Relaxed structures from a DFT study of interstitial H near the interface of Si3N4 on the polar faces of Al0.25Ga0.75N

They can include metastable forms and reference structures, such as a clean host or a free molecule. Learned potentials proposed many of the starting structures, and made any amorphous part.

A periodic cell (Al40Ga110H43N292Si100, net moment 1 μB), relaxed in HSE06:
585
Lattice="11.0371 11.4701 0 -11.9201 11.4701 0 -0.3003 -0.2072 23.7841" pbc="T T T"
H -4.176 10.312 0.019
H 7.469 10.319 0.026
N 9.733 12.703 0.422
N 0.042 6.635 0.532
N -1.72 12.67 0.472
N -0.399 18.083 0.533
N -2.303 4.416 0.671
N -2.748 15.876 0.678
N 0.746 3.522 0.832
N 2.13 8.902 0.845
N -0.912 9.683 0.827
N -7.181 11.076 0.771
N 4.316 11.076 0.767
N -4.931 13.45 0.802
N 6.548 13.453 0.795
N -8.095 14.182 0.833
N 3.391 14.185 0.828
N 0.312 14.988 0.833
N -5.834 16.493 0.765
N 5.649 16.498 0.763
N 1.677 20.372 0.84
N -1.367 21.085 0.759
N -3.172 7.375 0.918
N -6.235 8.044 0.915
N 5.258 8.048 0.915
N -10.269 11.894 0.868
N -3.621 18.83 0.919
N 3.103 5.809 0.962
N -4.006 10.421 1.006
N 7.536 10.433 1.024
N 1.202 11.886 0.957
N 2.66 17.277 0.962
Ga -3.176 13.966 1.242
Ga 8.299 13.973 1.224
Ga -1.336 7.86 1.332
Al -2.224 10.97 1.319
Ga -1.785 19.299 1.33
Al 0.366 1.678 1.351
Ga -0.527 4.876 1.392
Ga -3.644 5.575 1.439
Ga 1.791 7.054 1.373
Al 0.844 10.19 1.423
Al 9.347 10.985 1.354
Ga -5.378 11.743 1.421
Ga 6.128 11.733 1.403
Ga 2.931 12.362 1.433
Al -0.031 13.146 1.353
Ga -6.233 14.663 1.398
Ga 5.246 14.659 1.394
Ga -0.967 16.333 1.393
Ga -4.09 17.037 1.445
Ga 1.345 18.518 1.373
Al 0.357 21.642 1.394
Ga 2.573 4.099 1.458
Al 4.768 6.274 1.453
Ga -4.49 8.631 1.545
Ga 7.006 8.648 1.54
Ga -7.584 9.325 1.495
Ga 3.91 9.332 1.494
Ga -8.532 12.371 1.46
Ga 2.14 15.564 1.455
Al 4.324 17.738 1.453
H -11.854 11.498 1.996
N -2.674 2.513 3.242
N -2.25 10.938 3.235
N 0.387 1.794 3.287
N -0.511 4.857 3.306
N -1.375 7.845 3.292
N 0.864 10.077 3.33
N 9.224 10.93 3.279
N -0.082 13.225 3.27
N -3.128 13.984 3.251
N -0.954 16.313 3.307
N -1.812 19.309 3.292
N 0.444 21.542 3.321
N 2.583 4.064 3.405
N -3.649 5.547 3.363
N -6.648 6.327 3.374
N 4.831 6.331 3.374
N 1.736 7.116 3.37
N -7.575 9.319 3.42
N 3.902 9.323 3.419
N -5.395 11.674 3.369
N 6.093 11.671 3.359
N -8.433 12.423 3.387
N 3.057 12.425 3.38
N -6.259 14.79 3.357
N 5.226 14.79 3.354
N 2.137 15.522 3.402
N -4.092 17.015 3.368
N 1.295 18.579 3.37
N -4.527 8.613 3.452
N 6.953 8.613 3.45
Ga -1.363 1.246 3.943
Ga -2.27 4.285 3.946
Al 3.048 5.837 3.919
Ga -0.929 9.65 3.93
Ga -10.238 11.918 3.942
Ga 1.25 11.918 3.913
Ga -1.82 12.713 3.94
Ga -4.921 13.483 3.927
Ga 6.566 13.478 3.916
Al 2.604 17.296 3.917
Ga -1.36 21.115 3.935
Ga 0.813 3.546 3.977
Ga -0.031 6.615 3.992
Ga -3.144 7.341 3.977
Al -6.257 8.075 4.014
Al 5.222 8.081 4.012
Al 2.144 8.857 3.996
Ga -4.023 10.434 3.969
Ga 7.454 10.432 3.977
Ga -7.131 11.138 4.037
Ga 4.353 11.145 4.028
Ga -8.018 14.232 3.991
Ga 3.468 14.224 3.986
Ga 0.365 14.989 3.963
Ga -2.715 15.755 3.95
Al -5.83 16.526 3.975
Al 5.652 16.523 3.972
Ga -0.471 18.074 3.991
Ga -3.586 18.813 3.976
Al 1.707 20.317 3.998
N 3.004 5.845 5.848
N 2.561 17.311 5.846
N -1.373 1.23 5.897
N 0.781 3.552 5.931
N -2.222 4.3 5.898
N -5.367 5.041 5.857
N -0.028 6.561 5.942
N -3.14 7.359 5.913
N -6.282 8.127 5.893
N 5.197 8.129 5.892
N -9.309 8.849 5.9
N 2.168 8.853 5.898
N -0.941 9.652 5.882
N -4.054 10.454 5.921
N 7.425 10.454 5.929
N -10.223 11.93 5.902
N 1.256 11.931 5.888
N -1.82 12.697 5.893
N -4.93 13.427 5.899
N 6.553 13.426 5.894
N -8.023 14.219 5.931
N 3.458 14.219 5.928
N 0.337 15.012 5.918
N -2.665 15.768 5.9
N -5.81 16.512 5.86
N -0.469 18.026 5.942
N -3.581 18.829 5.913
N -1.375 21.117 5.886
N -7.108 11.129 5.985
N 4.374 11.13 5.981
Ga -2.713 2.498 6.51
Ga 2.575 4.056 6.527
Al -0.494 4.805 6.526
Ga -3.601 5.556 6.495
Ga -6.701 6.317 6.513
Ga 4.778 6.321 6.515
Al 1.726 7.095 6.49
Ga -1.363 7.875 6.533
Ga -4.499 8.643 6.504
Ga 6.979 8.643 6.506
Al -7.58 9.362 6.525
Al 3.9 9.365 6.52
Ga 0.835 10.147 6.545
Ga -2.265 10.916 6.543
Ga 9.217 10.916 6.539
Al -5.369 11.682 6.532
Al 6.11 11.683 6.531
Ga -3.156 13.967 6.512
Ga -6.248 14.728 6.533
Ga 5.233 14.726 6.528
Ga 2.132 15.519 6.519
Al -0.934 16.269 6.522
Ga -4.043 17.027 6.497
Al 1.284 18.56 6.49
Ga -1.803 19.341 6.534
Ga 0.389 1.744 6.562
Ga -10.641 10.141 6.554
Ga -8.462 12.435 6.569
Ga 3.016 12.433 6.56
Ga -0.053 13.206 6.555
N -0.486 4.791 8.421
N -3.649 5.552 8.432
N 1.728 7.095 8.38
N -4.531 8.625 8.448
N -7.553 9.327 8.414
N 3.925 9.328 8.411
N -5.381 11.685 8.435
N 6.098 11.686 8.435
N -0.927 16.258 8.418
N -4.091 17.022 8.432
N 1.287 18.563 8.38
N 0.421 1.701 8.531
N -2.719 2.501 8.453
N 2.615 4.008 8.485
N -6.65 6.313 8.473
N 4.829 6.314 8.474
N -1.371 7.91 8.475
N 6.948 8.624 8.45
N -10.629 10.189 8.524
N 0.848 10.19 8.518
N -2.266 10.913 8.494
N 9.215 10.913 8.493
N -8.494 12.47 8.528
N 2.984 12.47 8.523
N -0.023 13.169 8.525
N -3.161 13.97 8.454
N -6.287 14.753 8.49
N 5.193 14.753 8.487
N 2.172 15.476 8.48
N -1.812 19.378 8.475
Ga -2.278 4.309 9.028
Al -5.37 5.031 9.049
Ga -0.037 6.603 9.026
Ga -3.163 7.358 9.015
Al -6.253 8.087 9.028
Al 5.225 8.088 9.028
Ga -2.719 15.778 9.027
Ga -0.478 18.07 9.025
Ga -3.604 18.828 9.016
Ga -1.389 1.234 9.107
Ga 0.846 3.517 9.132
Ga 3.024 5.816 9.091
Ga -9.321 8.854 9.11
Ga 2.157 8.857 9.107
Ga -4.05 10.407 9.085
Ga 7.43 10.408 9.082
Ga -7.165 11.131 9.066
Ga 4.313 11.133 9.062
Ga -1.83 12.704 9.107
Ga -4.937 13.468 9.091
Ga 6.542 13.468 9.09
Al -8.02 14.228 9.105
Al 3.459 14.226 9.099
Ga 0.404 14.984 9.128
Al -5.811 16.502 9.05
Ga 2.582 17.282 9.089
Ga -0.917 9.693 9.189
Al -10.2 11.922 9.169
Al 1.278 11.922 9.164
Ga -1.359 21.162 9.19
N -5.349 4.998 10.943
N -0.017 6.641 10.949
N -3.136 7.379 10.924
N -6.266 8.082 10.916
N 5.212 8.083 10.916
N -5.791 16.468 10.944
N -0.459 18.109 10.949
N -3.577 18.849 10.924
N -2.282 4.311 10.952
N 2.965 5.841 11.038
N -4.047 10.409 11.048
N 7.432 10.409 11.047
N -7.212 11.044 11.006
N 4.267 11.045 11.003
N -8.016 14.234 11.004
N 3.462 14.234 11
N -2.723 15.781 10.951
N 2.524 17.31 11.036
N -1.41 1.293 11.051
N 0.821 3.496 11.128
N -9.3 8.804 11.078
N 2.178 8.805 11.075
N -10.232 11.92 11.091
N 1.247 11.92 11.087
N -1.851 12.763 11.051
N -4.881 13.448 11.062
N 6.598 13.449 11.061
N 0.38 14.965 11.125
N -0.921 9.753 11.209
N -1.362 21.222 11.21
Ga -0.51 4.864 11.526
Ga -0.951 16.333 11.525
Al 0.354 1.708 11.645
Al -2.691 2.577 11.576
Ga -3.617 5.617 11.581
Ga -6.695 6.269 11.556
Ga 4.784 6.269 11.557
Ga -1.381 7.898 11.603
Ga -4.495 8.593 11.564
Ga 6.983 8.593 11.563
Al -7.552 9.262 11.601
Al 3.927 9.263 11.599
Ga -5.454 11.636 11.594
Ga 6.025 11.636 11.591
Al -0.086 13.177 11.643
Al -3.133 14.047 11.576
Ga -6.25 14.697 11.629
Ga 5.228 14.697 11.627
Ga -4.058 17.087 11.58
Ga -1.822 19.367 11.602
Al 1.669 7.071 11.675
Ga -8.443 12.435 11.705
Ga 3.035 12.435 11.701
Al 1.228 18.539 11.676
Ga 2.605 4.057 11.782
Ga -2.347 11.026 11.753
Ga 9.132 11.025 11.752
Ga 2.164 15.526 11.78
Ga -10.536 10.115 11.865
Ga 0.943 10.116 11.864
H 0.237 1.508 13.224
H -0.202 12.977 13.222
H -8.21 12.59 13.288
H 3.267 12.59 13.284
N -2.536 2.944 13.382
N 6.974 8.273 13.45
N -5.825 11.494 13.426
N 5.654 11.494 13.424
N -2.978 14.414 13.382
N -0.684 5.198 13.453
N -3.403 5.766 13.495
N -6.47 6.101 13.454
N 5.008 6.1 13.454
N 1.386 7.156 13.547
N -1.494 7.811 13.495
N -4.505 8.273 13.451
N -1.125 16.667 13.452
N -3.845 17.235 13.494
N 0.945 18.625 13.548
N -1.935 19.28 13.494
N -7.426 8.685 13.554
N 4.052 8.685 13.552
N 2.947 4.278 13.659
N -6.35 14.608 13.733
N 5.128 14.608 13.732
N 2.505 15.749 13.658
N -9.908 9.831 13.814
N 1.57 9.832 13.813
N -2.901 11.475 13.808
N 8.578 11.475 13.806
H -0.019 4.534 13.876
Si -2.327 4.564 13.928
H -7.22 9.617 13.945
H 4.259 9.618 13.943
H -5.38 14.863 13.948
H 6.098 14.863 13.946
Si -2.768 16.033 13.928
H -0.461 16.003 13.876
Si -3.089 7.407 14.007
Si -5.995 7.611 14.041
Si 5.483 7.611 14.04
Si -3.531 18.877 14.005
Si -0.221 6.839 14.113
Si -0.662 18.308 14.114
Si -7.373 16.121 14.216
Si 4.105 16.121 14.215
H 0.45 2.65 14.305
Si 2.377 8.347 14.312
H 0.008 14.12 14.306
Si 1.936 19.816 14.313
H -2.162 10.983 14.359
H 9.317 10.983 14.358
Si -4.524 11.195 14.49
Si 6.954 11.195 14.488
Si -6.311 12.824 14.455
Si 5.168 12.824 14.453
Si -3.079 13.197 14.567
Si 8.4 13.196 14.566
N 0.554 3.39 15.009
N 0.112 14.861 15.009
Si 2.172 3.907 15.125
Si -10.582 10.605 15.11
Si 0.896 10.606 15.108
N 6.821 12.861 15.15
Si 1.73 15.378 15.124
N -4.658 12.861 15.152
N -10.393 12.276 15.38
N 1.085 12.278 15.379
N -0.806 10.656 15.529
N -1.248 22.124 15.528
N -2.276 4.316 15.595
N -2.717 15.787 15.595
N -3.022 7.855 15.713
N -8.553 14.217 15.708
N 2.926 14.217 15.707
N -3.463 19.323 15.712
N -1.378 1.84 15.765
N -5.796 7.658 15.753
N 5.682 7.656 15.751
N -4.895 10.183 15.789
N 6.583 10.181 15.785
N -7.261 11.949 15.771
N 4.217 11.949 15.768
N -1.82 13.31 15.766
N -0.393 6.79 15.865
N -7.224 16.309 15.948
N 4.254 16.31 15.947
N -0.835 18.258 15.866
Si -0.862 3.46 16.024
N -8.676 8.049 16.005
N 2.802 8.049 16.004
Si -1.304 14.931 16.025
Si -0.097 0.81 16.133
Si -0.538 12.282 16.134
Si -8.897 12.656 16.144
Si 2.582 12.656 16.142
H -2.44 5.106 16.203
H -2.88 16.578 16.201
N 1.94 5.256 16.253
Si -4.45 8.592 16.29
Si 7.028 8.591 16.287
N 1.498 16.726 16.253
Si -1.679 7.584 16.747
Si -7.112 7.935 16.745
Si 4.367 7.934 16.744
N -10.2 10.023 16.748
N 1.279 10.025 16.746
Si -2.122 19.052 16.747
Si -6.214 10.871 16.777
Si 5.265 10.871 16.774
Si -7.391 14.82 16.843
Si 4.087 14.82 16.842
H -5.512 13.531 16.929
H 5.966 13.531 16.924
Si 0.485 5.753 17.005
Si 0.043 17.223 17.006
Si 3.433 5.399 17.055
Si -0.37 10.202 17.148
Si 2.991 16.87 17.055
Si -0.813 21.671 17.148
Si -8.975 9.164 17.445
Si 2.504 9.165 17.443
N -7.243 9.581 17.376
N 4.237 9.581 17.374
N -0.416 4.218 17.467
N -0.858 15.687 17.467
N -6.237 13.836 17.582
N 5.242 13.836 17.578
H -4.673 6.059 17.698
H -5.116 17.521 17.696
N -1.185 8.919 17.785
N -9.334 12.833 17.789
N 2.147 12.833 17.787
N -1.627 20.386 17.785
N -0.149 0.316 17.856
N -2.081 6.435 17.942
N 4.046 6.708 17.95
N -0.589 11.787 17.858
N -2.525 17.903 17.942
N -4.405 8.774 18.005
N 7.074 8.772 18.001
N -5.085 11.597 18.033
N 6.396 11.597 18.028
N 3.605 18.179 17.951
N 3.491 4.012 18.061
N 3.049 15.483 18.06
H -9.897 12.099 18.188
H 1.588 12.097 18.189
N 0.598 6.752 18.437
N 0.155 18.22 18.439
H -3.181 13.617 18.526
H 8.301 13.62 18.508
Si -3.995 17.466 18.65
Si -3.552 6.001 18.651
Si -4.118 10.367 18.729
Si 7.36 10.365 18.725
Si -9.25 14.207 18.797
Si 2.228 14.207 18.796
Si -1.422 3.897 18.904
Si -1.863 15.365 18.905
N -1.834 2.215 18.97
Si -6.024 12.756 19.011
Si 5.458 12.757 19.007
N -2.274 13.684 18.976
N -3.127 4.437 19.2
Si -0.914 6.519 19.227
N -9.375 8.849 19.183
N 2.104 8.85 19.18
N -3.57 15.904 19.201
Si -1.358 17.988 19.227
Si -1.122 0.689 19.269
N 8.969 10.676 19.345
Si -1.56 12.159 19.273
N -2.508 10.678 19.35
Si -1.376 9.303 19.484
Si -1.82 20.772 19.484
Si -4.983 8.131 19.568
Si 6.493 8.129 19.564
Si 4.266 6.284 19.67
Si 3.825 17.755 19.67
N 1.3 3.037 19.828
Si 1.598 7.271 19.783
N -6.947 11.41 19.812
N 4.533 11.413 19.806
N 0.853 14.505 19.822
Si 1.154 18.739 19.786
N -0.55 4.985 19.93
N -0.994 16.453 19.932
N -8.108 13.768 19.979
N 3.366 13.772 19.982
N -6.504 16.38 20.031
N 4.975 16.384 20.027
N 2.557 5.866 20.123
N -3.985 6.869 20.101
N -6.59 7.932 20.119
N 4.887 7.929 20.117
N 2.115 17.336 20.124
N -4.429 18.336 20.098
N -1.587 7.781 20.167
N -4.846 9.76 20.169
N 6.629 9.757 20.162
N -5.528 13.959 20.227
N 5.95 13.963 20.222
N -2.03 19.249 20.169
Si -4.379 4.062 20.293
Si -4.821 15.53 20.296
N -0.031 9.895 20.433
Si -9.768 10.066 20.42
Si 1.713 10.069 20.418
N -9.789 11.793 20.358
N 1.692 11.795 20.354
N -0.475 21.365 20.434
Si 1.122 4.666 20.467
Si 0.679 16.132 20.465
Si -6.701 9.745 20.65
Si 4.775 9.745 20.646
Si -7.03 14.841 20.614
Si 4.448 14.844 20.611
Si -8.157 12.205 20.653
Si 3.325 12.208 20.652
Si 1.119 1.604 20.902
H -0.389 10.707 20.95
Si 0.683 13.074 20.902
H -0.834 22.177 20.949
N -0.5 0.943 20.988
N -0.935 12.409 20.996
Si -2.79 7.382 21.318
H 0.145 8.226 21.345
Si -3.237 18.85 21.317
H -0.3 19.692 21.35
N 0.692 7.367 21.396
N 0.248 18.834 21.399
N -8.345 9.892 21.517
N 3.133 9.894 21.512
Si -4.222 10.097 21.766
Si 7.246 10.098 21.759
N -4.136 4.332 22.031
N -3.55 11.75 22.019
N 7.914 11.756 21.99
N -4.579 15.796 22.035
N 0.773 4.833 22.181
N -1.936 6.04 22.211
N -3.284 8.749 22.175
N 8.188 8.75 22.168
N 5.523 10.149 22.246
N 0.328 16.298 22.179
N -2.382 17.503 22.214
N -5.953 10.153 22.254
H -4.356 12.303 22.327
H 7.108 12.304 22.306
N -7.865 12.41 22.333
N 3.622 12.412 22.329
N -7.419 15.112 22.271
N 4.064 15.116 22.267
Si -1.689 1.269 22.357
N 1.656 2.292 22.398
N -1.376 3.051 22.36
H -6.027 6.141 22.395
H 5.45 6.138 22.397
Si -2.111 12.726 22.375
N 1.223 13.768 22.392
N -1.816 14.506 22.383
Si -0.169 6.243 22.491
Si -0.614 17.706 22.492
Si -2.524 4.415 22.681
Si -2.967 15.877 22.689
Si -7.433 10.829 22.802
Si 4.05 10.829 22.801
Si -6.163 16.22 22.794
Si 5.317 16.222 22.792
Si 0.357 3.353 22.891
Si -8.508 13.883 22.895
Si 2.978 13.884 22.892
Si -0.075 14.819 22.894
H -1.783 20.832 23.528
H 1.898 8.685 23.609
H -1.258 9.46 23.589
H 1.449 20.141 23.604
H -3.526 7.332 23.693
H -6.504 7.886 23.68
H 4.987 7.895 23.681
H -3.973 18.78 23.693
